DFT results

CoZrH3 (space group Cmcm), (010) face, t_film = 10.3 Å; GGA-PBEsol; slab thickness between the outermost nuclei: 9.212 Å; shortest interatomic distance: 1.552 Å